First-principles data

## 4H-SiC, Mg_Si–Mg_Si, 4H polytype, charge +1, spin 5/2, on the hexagonal site of Si and the quasi-cubic site of Si, about Cs symmetry, nucleus: C with 3 Si at 1.84 to 1.85 Å and 1 Mg at 2.11 Å, 3.26 Å from the atom with the most spin
r²SCAN on HSE06 geometries results
remark: in a test radical the isotropic part was over 25% off the all-electron value
isotropic ¹³C hyperfine coupling constant: 9.65 MHz
¹³C anisotropic hyperfine parameter b (A∥ = a + 2b): 5.20 MHz